HgGa4As4Se (space group Imm2), (010) surface | r2SCAN+rVV10 | specific surface energy: 0.57 J m⁻²
Nb<sub>2</sub>TiZnO<sub>8</sub> (space group C2/c), (010)-oriented surface | r2SCAN+rVV10 | specific surface energy: 1.00 J m⁻²
Ni<sub>3</sub>Ta<sub>2</sub>Se<sub>8</sub> (space group Pbam), (120)-oriented surface, spin-unpolarized | DFT (r2SCAN) (remark: may be polar) | specific surface energy: 0.23 J m⁻²
KAgHfTe3 (space group P21/m), (10-2) surface | DFT (r2SCAN) | specific surface energy: 0.27 J m⁻²
Sn<sub>3</sub>GaSc<sub>2</sub> (space group Amm2), (115)-oriented surface | DFT (r2SCAN) | specific surface energy: 0.90 J m⁻²
ZB InAs, (110)-oriented surface | r2SCAN+rVV10 | specific surface energy: 0.69 J m⁻²; vs observed: surface energy 0.43 J/m² (single crystal, (110) face, indentation)
NiKPO<sub>4</sub> (space group Pna2<sub>1</sub>), (310)-oriented surface | r2SCAN+U | specific surface energy: 0.60 J m⁻²
ZnAgMg<sub>4</sub> (space group I422), (321)-oriented surface | DFT (r2SCAN) | specific surface energy: 0.87 J m⁻²
BiIn (space group Fm-3m), (100)-oriented surface | r2SCAN+rVV10 | specific surface energy: 0.46 J m⁻²
SnHf<sub>2</sub> (space group P6<sub>3</sub>/mmc), (21-30)-oriented surface | DFT (r2SCAN) | specific surface energy: 1.50 J m⁻²
Ti<sub>6</sub>ON<sub>2</sub> (space group P4<sub>2</sub>/mnm), (113)-oriented surface | DFT (r2SCAN) | specific surface energy: 2.27 J m⁻²
Cu4MnTe4 (space group I-42m), (112) surface | DFT (r2SCAN) | specific surface energy: 0.28 J m⁻²
Sn4TeS3 (space group P-1), (-112) surface | r2SCAN+rVV10 | specific surface energy: 0.30 J m⁻²
Ca4RhIn (space group C2/c), (010) surface | DFT (r2SCAN) | specific surface energy: 0.55 J m⁻²
Hf6N (space group P-31m), (2-1-11) surface | DFT (r2SCAN) | specific surface energy: 2.01 J m⁻²
PrAuIn (space group P-62m), (20-21) surface | DFT (r2SCAN) | specific surface energy: 1.06 J m⁻²
Zr4Pt2N (space group Fd-3m), (111) surface | r2SCAN+rVV10 | specific surface energy: 2.40 J m⁻²
Au<sub>2</sub>La<sub>5</sub> (space group C2/c), (111)-oriented surface | DFT (r2SCAN) (remark: perhaps lowered by a distortion) | specific surface energy: 0.86 J m⁻²
C<sub>5</sub>N<sub>4</sub> (space group I-43m), (321)-oriented surface | DFT (r2SCAN) | specific surface energy: 0.09 J m⁻²
AlScZn<sub>3</sub>O<sub>6</sub> (space group R3m), (11-23)-oriented surface | DFT (r2SCAN) | specific surface energy: 1.47 J m⁻²
tetradymite-type Bi<sub>2</sub>TeSe<sub>2</sub>, (0001)-oriented surface | r2SCAN+rVV10 | specific surface energy: 0.16 J m⁻²
CoGe<sub>2</sub> (space group Cmce), (311)-oriented surface, spin-unpolarized | DFT (r2SCAN) | specific surface energy: 1.22 J m⁻²
κ-Mo<sub>4</sub>Zr<sub>9</sub>B, (11-20)-oriented surface | DFT (r2SCAN) | specific surface energy: 2.11 J m⁻²
AlZr<sub>4</sub>N<sub>2</sub> (space group Cmcm), (023)-oriented surface | DFT (r2SCAN) | specific surface energy: 1.89 J m⁻²
columbite-type Nb<sub>2</sub>MgO<sub>6</sub>, (011)-oriented surface | DFT (r2SCAN) (remark: perhaps lowered by a distortion) | specific surface energy: 1.11 J m⁻²
Ta<sub>2</sub>Si (space group I4/mcm), (211)-oriented surface | DFT (r2SCAN) | specific surface energy: 2.72 J m⁻²
Hf<sub>3</sub>N<sub>4</sub> (space group Pnma), (302)-oriented surface | r2SCAN+rVV10 (remark: may be polar) | specific surface energy: 2.32 J m⁻²
Be<sub>2</sub>Nb (space group P6<sub>3</sub>/mmc), (20-21)-oriented surface | r2SCAN+rVV10 | specific surface energy: 2.76 J m⁻²
CuAl2-type Ta2Ni (space group I4/mcm), (001) surface, no spin | DFT (r2SCAN) | specific surface energy: 2.95 J m⁻²
fergusonite NbLaO<sub>4</sub> (space group C2/c), (010)-oriented surface | DFT (r2SCAN) | specific surface energy: 0.70 J m⁻²
In<sub>4</sub>NiSr (space group Cmcm), (112)-oriented surface, spin-unpolarized | DFT (r2SCAN) | specific surface energy: 0.76 J m⁻²
PbGeB<sub>2</sub>O<sub>6</sub> (space group R-3), (10-17)-oriented surface | DFT (r2SCAN) | specific surface energy: 0.59 J m⁻²